DFT results

Calculations on an In atom (neighbours O at 2.10, 2.11, 2.12, 2.19 and 2.43 Å; nearest metal Ga at 3.33 Å; 2.53 Å from the defect) at an O vacancy (charge +1; the missing O was bonded to 3 In and 1 Ga; nearest metals In at 2.1 Å, In at 2.3 Å, Ga at 2.3 Å, In at 2.5 Å and Ga at 3.4 Å) in amorphous InGaZnO4 with LAK on r²SCAN geometries (remark: not checked against measurements; a learned potential made the glass; it may ionize in a larger cell; the isotropic part lacks core polarization; this form is never the stable one in HSE06) yield an isotropic part of the ¹¹⁵In hyperfine tensor of 601 MHz, a principal ¹¹⁵In hyperfine coupling constant of least magnitude of 599 MHz, a ¹¹⁵In HFCC (intermediate-magnitude principal component) of 599 MHz and a ¹¹⁵In HFCC (largest-magnitude principal component) of 605 MHz.